DFT results

Within TPSS, YAlN2 (R-3m) is found to have a lowest Γ-point phonon frequency excluding acoustic modes (imaginary reported as negative) of 162.8 cm⁻¹.